the intermediate minimum on the reaction profile for Si–Sn scission by the F⁻ anion in the water-solvated SiGeSn model cluster SiH2(OH)-SnH3 (3 further explicit waters, etchant at 1 mol/L, direct path with no adduct; at this point: with the bond broken and a new group on the center) was studied in B3LYP-D4/C-PCM, where its Si–Sn(leaving group) distance equals 4.450 angstrom, its new Si–F bond length equals 1.635 angstrom and its angle θ between the newly formed bond and the bond to the leaving group (LG) equals 166 degrees.